Calculated properties

When cubic In$_{2}$NiSn (space group Fm$\bar{3}$m, No. 225) is calculated with DFT (PBE), the density of states within about 0.2 eV of the Fermi level is 0.578 states/eV per atom and the mean Fermi velocity is 5.798 10⁵ m/s.

We ran LAK on TiNbCN (space group R3m) and found that its density of states within about 0.2 eV of the Fermi level is 0.322 states/eV per atom and its mean Fermi velocity is 6.654 10⁵ m/s.

When B2 NiMn (at a pressure of 10 GPa) is calculated with DFT (PBE), the density of states within about 0.2 eV of the Fermi level is 0.760 states/eV per atom, the mean Fermi velocity is 3.535 10⁵ m/s, the spin polarisation near the Fermi level is -65.44 % and the largest spin moment on one atom is 3.431 μB.

We ran DFT (PBEsol) on monoclinic PtNiGe$_{2}$ (space group P2$_{1}$/m, No. 11) (biaxially strained by +1.5% in the (001) plane) and found that its density of states within about 0.2 eV of the Fermi level is 0.334 states/eV per atom, its energy relative to the unstrained cell is 4.287 meV/atom and its mean in-plane stress, positive in tension is 3.341 GPa.

We ran DFT (PBE) on CoPdNi2 (space group Pmm2) and found that its density of states within about 0.2 eV of the Fermi level is 1.394 states/eV per atom, its mean Fermi velocity is 2.173 10⁵ m/s, its spin polarisation near the Fermi level is -78.29 % and its largest spin moment on one atom is 1.855 μB.

When hexagonal LaPd$_{2}$Al$_{3}$ (space group P6/mmm, No. 191) is calculated with DFT (PBE), the density of states within about 0.2 eV of the Fermi level is 0.473 states/eV per atom.

We ran DFT (PBE) on LaAgPb5 (space group P4/mmm) (-0.75% biaxial strain in the (001) plane) and found that its density of states within about 0.2 eV of the Fermi level is 0.481 states/eV per atom and its mean in-plane stress, positive in tension is -0.268 GPa.

We ran DFT (PBEsol) on hexagonal LuTi$_{5}$ (space group P6/mmm, No. 191) and found that its density of states within about 0.2 eV of the Fermi level is 1.753 states/eV per atom.

When bcc K is calculated with DFT (PBEsol), the density of states within about 0.2 eV of the Fermi level is 0.747 states/eV per atom, the mean Fermi velocity is 8.191 10⁵ m/s, the shear modulus (Hill average) is 1.29 GPa, the Young's modulus (Hill average) is 3.47 GPa, the elastic constant C11 is 4.16 GPa and the elastic constant C12 is 3.45 GPa. When it is measured, the shear modulus is 1.3 GPa (bcc), the Young's modulus is 3.6 GPa (bcc), the C11 is 3.7 GPa (bcc, single crystal, 298 K) and the C12 is 3.14 GPa (cubic, single crystal, 295 K).

We ran TPSS on A15-type V$_{3}$Ge (+3% uniaxial deformation along [111], cell otherwise fixed) and found that its density of states within about 0.2 eV of the Fermi level is 1.479 states/eV per atom.

We ran DFT (PBE) on trigonal Ba2HfSnTe6 (space group P-3m1, trigonal) (3 GPa) and found that its density of states within about 0.2 eV of the Fermi level is 0.414 states/eV per atom.

We ran DFT (PBE) on a two-dimensional structure of WS$_{2}$ (uniaxial ε = +6% along the shortest lattice translation) and found that its density of states within about 0.2 eV of the Fermi level is 0.364 states/eV per atom, its energy relative to the unstrained cell is 28.00 meV/atom and its uniaxial stress, positive in tension is 4.569 N/m.

We ran WC on orthorhombic CoPdB (space group Fmmm, No. 69) (in the unit cell of CoNiB) and found that its density of states within about 0.2 eV of the Fermi level is 0.607 states/eV per atom, its spin polarisation near the Fermi level is -9.64 % and its largest spin moment on one atom is 0.422 μB.

When Al3In (space group I4/mmm) (+2% biaxial strain in the (001) plane, other dimensions held) is calculated with DFT (PBEsol), the density of states within about 0.2 eV of the Fermi level is 0.456 states/eV per atom, the mean Fermi velocity is 13.60 10⁵ m/s, the energy relative to the unstrained cell is 6.119 meV/atom and the mean in-plane stress, positive in tension is 2.450 GPa.

We ran WC on Mn2GaAlPb2 (space group P4mm) (remark: doubtful: the result may owe much to the strain of another method's geometry) and found that its density of states within about 0.2 eV of the Fermi level is 0.710 states/eV per atom, its spin polarisation near the Fermi level is -29.33 % and its largest spin moment on one atom is 3.052 μB.

When rhombohedral Ni$_{3}$Pb$_{2}$ (space group R$\bar{3}$m, No. 166) is calculated with DFT (PBEsol), the density of states within about 0.2 eV of the Fermi level is 0.713 states/eV per atom.

When TaSi3C2Ge2 (space group Pm) (+1.6% uniaxial strain along [100], other dimensions held) is calculated with DFT (PBEsol), the density of states within about 0.2 eV of the Fermi level is 0.185 states/eV per atom.

When tetragonal Li$_{2}$SrGa$_{2}$ (space group I4/mmm, No. 139) is calculated with DFT (PBEsol), the density of states within about 0.2 eV of the Fermi level is 0.311 states/eV per atom, the shear modulus (Hill average) is 19.11 GPa, the Young's modulus (Hill average) is 47.87 GPa, the elastic constant C11 is 81.93 GPa, the elastic constant C12 is -5.94 GPa and the elastic constant C13 is 19.11 GPa.

When Ag5CuSn2 (space group Pm) (-1% uniaxial strain along [100]) is calculated with DFT (PBE), the density of states within about 0.2 eV of the Fermi level is 0.249 states/eV per atom.

When monoclinic Ti$_{3}$Hf$_{2}$C$_{2}$N$_{3}$ (space group Cm, No. 8) (biaxially strained by -1.5% in the (010) plane) is calculated with DFT (PBEsol), the density of states within about 0.2 eV of the Fermi level is 0.302 states/eV per atom, the energy relative to the unstrained cell is 8.980 meV/atom and the mean in-plane stress, positive in tension is -9.177 GPa.

We ran optB88-vdW on orthorhombic ordered PtGe$_{0.5}$Si$_{0.5}$ (space group Pmc2$_{1}$, No. 26) (biaxially strained by -0.75% in the (001) plane) and found that its density of states within about 0.2 eV of the Fermi level is 0.251 states/eV per atom.

We ran DFT (LDA) on tetragonal AgIn$_{3}$ (space group I4/mmm, No. 139) (biaxially strained by +2% in the (001) plane) and found that its density of states within about 0.2 eV of the Fermi level is 0.414 states/eV per atom, its mean Fermi velocity is 12.58 10⁵ m/s, its energy relative to the unstrained cell is 5.525 meV/atom and its mean in-plane stress, positive in tension is 1.757 GPa.

We ran DFT (PBEsol) on orthorhombic CrMnAs$_{2}$ (space group Pmc2$_{1}$, No. 26) (remark: doubtful) and found that its density of states within about 0.2 eV of the Fermi level is 0.538 states/eV per atom and its spin polarisation near the Fermi level is -23.48 %.

When rhombohedral VTaCSi (space group R3m, No. 160) is calculated with DFT (PBE), the density of states within about 0.2 eV of the Fermi level is 0.911 states/eV per atom and the mean Fermi velocity is 3.443 10⁵ m/s.